* gas-phase reaction BCl2I → BClI + Cl: PBE0-D3(BJ) (remark: not checked against measurements) bond dissociation enthalpy at 298 K 481.5 kJ/mol, reaction entropy at 298 K and 1 bar 142 J/(mol K)
* gas-phase reaction GaH3(CO) → GaH3 + CO: ωB97M(2)//PBE0-D3(BJ) (remark: this method missed its lab check) bond dissociation enthalpy at 298 K 31.1 kJ/mol
* gas-phase reaction Si3H8 → SiH2(SiH3) + SiH3: CCSD(T)//PBE0-D3(BJ) bond dissociation enthalpy at 298 K 311.1 kJ/mol
* the gas-phase reaction YCl3(SMe2) → YCl3 + Me2S: CCSD(T)//PBE0-D3(BJ) (remark: not checked against measurements) bond dissociation enthalpy at 298 K 123.9 kJ/mol
* gas-phase reaction Hf(NHtBu)(NMe2)3 → Hf(NMe2)3 + NHtBu: ωB97M(2)//PBE0-D3(BJ) (remark: not checked against measurements) bond dissociation enthalpy at 298 K 431.3 kJ/mol
* gas-phase reaction Zn(NEtMe)2 → Zn(NEtMe) + NEtMe: ωB97M(2)//PBE0-D3(BJ) (remark: not checked against measurements) bond dissociation enthalpy at 298 K 306.3 kJ/mol
* the gas-phase reaction SnCl3(OMe) → SnCl2(OMe) + Cl: r²SCAN-D4//PBE0-D3(BJ) bond dissociation enthalpy at 298 K 340.1 kJ/mol
* the gas-phase reaction LaCp2(OSiMe3) → LaCp2 + OSiMe3: ωB97M(2)//PBE0-D3(BJ) (remark: not checked against measurements) bond dissociation enthalpy at 298 K 545.3 kJ/mol
* gas-phase reaction Se(NHMe)2 → Se(NHMe) + NHMe: r²SCAN-D4//PBE0-D3(BJ) (remark: not checked against measurements) bond dissociation enthalpy at 298 K 187.5 kJ/mol
* the gas-phase reaction Mn(OAc)2 → Mn(OAc) + OAc: ωB97M(2)//PBE0-D3(BJ) (remark: not checked against measurements; the functionals disagree widely) bond dissociation enthalpy at 298 K 467.9 kJ/mol
* gas-phase reaction ReCp(CO)2(OH2) → ReCp(CO)2 + H2O: ωB97M-V//PBE0-D3(BJ) (remark: not checked against measurements) bond dissociation enthalpy at 298 K 98.8 kJ/mol, Gibbs energy of reaction at 298 K and 1 bar 57 kJ/mol, Gibbs energy of reaction at 500 K and 1 bar 28 kJ/mol, Gibbs energy of reaction at 700 K and 1 bar 0.0 kJ/mol
* gas-phase reaction As(vinyl)3 → As(vinyl)2 + vinyl: ωB97M-V//PBE0-D3(BJ) (remark: not checked against measurements) bond dissociation enthalpy at 298 K 280.2 kJ/mol, Gibbs energy of reaction at 298 K and 1 bar 230 kJ/mol, Gibbs energy of reaction at 500 K and 1 bar 194 kJ/mol, Gibbs energy of reaction at 700 K and 1 bar 158 kJ/mol
* the gas-phase reaction IrCp(CO)(PF3) → IrCp(CO) + PF3: ωB97M(2)//PBE0-D3(BJ) (remark: not checked against measurements; a ground state's spin is unsure) bond dissociation enthalpy at 298 K 304.7 kJ/mol
* the gas-phase reaction S(OH)2 → S(OH) + OH: r²SCAN-D4//PBE0-D3(BJ) (remark: not checked against measurements) bond dissociation enthalpy at 298 K 299.7 kJ/mol
* gas-phase reaction Ba(NEt2)2 → Ba(NEt2) + NEt2: ωB97M-V//PBE0-D3(BJ) (remark: not checked against measurements) bond dissociation enthalpy at 298 K 272.6 kJ/mol, Gibbs energy of reaction at 298 K and 1 bar 218 kJ/mol, Gibbs energy of reaction at 500 K and 1 bar 178 kJ/mol, Gibbs energy of reaction at 700 K and 1 bar 139 kJ/mol
* gas-phase reaction InH3(py) → InH3 + pyridine, py: pyridine: r²SCAN-D4//PBE0-D3(BJ) (remark: this method missed its lab check) bond dissociation enthalpy at 298 K 83.9 kJ/mol
* gas-phase reaction WOCl4 → WOCl3 + Cl: ωB97M-V//PBE0-D3(BJ) bond dissociation enthalpy at 298 K 269.1 kJ/mol, Gibbs energy of reaction at 298 K and 1 bar 221 kJ/mol, Gibbs energy of reaction at 500 K and 1 bar 189 kJ/mol, Gibbs energy of reaction at 700 K and 1 bar 157 kJ/mol
* gas-phase reaction SiMe3(NEt2) → SiMe2(NEt2) + Me: PBE0-D3(BJ) bond dissociation enthalpy at 298 K 364.2 kJ/mol, reaction entropy at 298 K and 1 bar 165 J/(mol K)
* the gas-phase reaction Ti(NMe2)3(SMe) → Ti(NMe2)3 + SMe: ωB97M(2)//PBE0-D3(BJ) (remark: not checked against measurements) bond dissociation enthalpy at 298 K 341.6 kJ/mol
* gas-phase reaction ZrCl3(NHtBu) → ZrCl3 + NHtBu: ωB97M(2)//PBE0-D3(BJ) (remark: not checked against measurements) bond dissociation enthalpy at 298 K 409.4 kJ/mol
* gas-phase reaction Ta(NtBu)Me3 → Ta(NtBu)Me2 + Me: ωB97M-V//PBE0-D3(BJ) bond dissociation enthalpy at 298 K 341.7 kJ/mol, Gibbs energy of reaction at 298 K and 1 bar 293 kJ/mol, Gibbs energy of reaction at 500 K and 1 bar 258 kJ/mol, Gibbs energy of reaction at 700 K and 1 bar 224 kJ/mol
* gas-phase reaction GaF3(AsH3) → GaF3 + AsH3: ωB97M(2)//PBE0-D3(BJ) (remark: this method missed its lab check) bond dissociation enthalpy at 298 K 70.3 kJ/mol
* gas-phase reaction Ta(CF3)Cl4 → TaCl4 + CF3: r²SCAN-D4//PBE0-D3(BJ) bond dissociation enthalpy at 298 K 196.7 kJ/mol
* gas-phase reaction HfCl4(PMe3) → HfCl4 + PMe3: PBE0-D3(BJ) (remark: not checked against measurements) bond dissociation enthalpy at 298 K 106.3 kJ/mol, reaction entropy at 298 K and 1 bar 158 J/(mol K)
* the gas-phase reaction Ir(MeCp)(C4H6) → Ir(C4H6) + MeCp, C4H6: butadiene: ωB97M(2)//PBE0-D3(BJ) (remark: not checked against measurements) bond dissociation enthalpy at 298 K 560.8 kJ/mol
* gas-phase reaction Pb(OtBu)2 → Pb(OtBu) + OtBu: CCSD(T)//PBE0-D3(BJ) (remark: not checked against measurements) bond dissociation enthalpy at 298 K 286.2 kJ/mol
* gas-phase reaction Ge(OMe)4 → Ge(OMe)3 + OMe: ωB97M(2)//PBE0-D3(BJ) (remark: not checked against measurements) bond dissociation enthalpy at 298 K 384.3 kJ/mol
* the gas-phase reaction Sc(OSiMe3)3 → Sc(OSiMe3)2 + OSiMe3: ωB97M(2)//PBE0-D3(BJ) (remark: not checked against measurements) bond dissociation enthalpy at 298 K 551.8 kJ/mol
* gas-phase reaction Zn(NiPr2)2 → Zn(NiPr2) + NiPr2: CCSD(T)//PBE0-D3(BJ) (remark: not checked against measurements) bond dissociation enthalpy at 298 K 329.2 kJ/mol
* gas-phase reaction Hf(NMe2)(OH)3 → Hf(OH)3 + NMe2: r²SCAN-D4//PBE0-D3(BJ) (remark: not checked against measurements) bond dissociation enthalpy at 298 K 351.4 kJ/mol
* gas-phase reaction TiH(NMe2)3 → TiH(NMe2)2 + NMe2: r²SCAN-D4//PBE0-D3(BJ) (remark: not checked against measurements) bond dissociation enthalpy at 298 K 337.3 kJ/mol
* gas-phase reaction AlCl2(NCO) → AlCl2 + NCO: ωB97M-V//PBE0-D3(BJ) (remark: not checked against measurements) bond dissociation enthalpy at 298 K 505.0 kJ/mol, Gibbs energy of reaction at 298 K and 1 bar 457 kJ/mol, Gibbs energy of reaction at 500 K and 1 bar 422 kJ/mol, Gibbs energy of reaction at 700 K and 1 bar 388 kJ/mol